DFT results

amorphous multicomponent oxide with In, Ga and Zn cations in a mole ratio of 5:1:3, Zn atom (bonded to 4 O; 2.97 Å from the defect) at an O vacancy (charge 0; the missing O was bonded to 3 In and 1 Zn; nearest metals Zn at 1.7 Å, In at 2.0 Å, In at 2.2 Å, In at 2.8 Å and Zn at 3.0 Å) by r²SCAN (remark: such values missed their lab check; a learned potential made the glass; it may ionize in a larger cell) → QCC C_Q for Zn-67 -27.5 MHz, electric field gradient asymmetry parameter 0.84
the reactant complex of the gas-phase protolysis AlH(CH3)2 + (CH3)2NNH2 → Al(CH3N(CH3)NH)(CH3)2 + H2, singlet by r²SCAN-D4//ωB97X-D3(BJ) (remark: not checked against measurements) → ΔH(298 K) relative to separated reactants -120.3 kJ/mol
Pca2₁ ZrO2 with 12.5% Sc on cation sites, compensated by vacancies on 3.12% of O sites, ε = 0% (biaxial), (111) film, Zr28Sc4O62 SQS supercell, uniform P reversal, oxygen moving across the cation planes via a Pbcm structure by GGA-PBEsol (remark: not checked against measurements; the polar phase is strongly distorted) → energy barrier for polarization reversal 164.2 meV per formula unit, E_reversed − E_initial (dopants fixed in place) 12.8 meV per formula unit, half the switched polarization along c 74.3 μC cm⁻²
bare anatase TiO2(001), etch step *TiCl + HCl(g) → *TiCl-Cl + H (on 1 O) (HCl splitting its H-Cl bond; once the site has reacted with 1 HCl), 1.28 nm² cell by r²SCAN+rVV10 (remark: not checked against measurements; other bonds change too; the product isn't quite the equation's; the surface is metastable, as it has a lower form) → energy of the product relative to the separated reactants -0.76 eV